In₂GaAlN₄ [P3m1, no. 156] by PBEsol => atomic volume 13.2 Å³/atom
La2Ni2I [P-6m2], -0.75% biaxial strain in the (11-20) plane by MACE-MPA-0 (machine-learned potential) => E(ε) − E(0) 0.468 meV per atom, mean in-plane normal stress in the tension-positive convention -0.383 GPa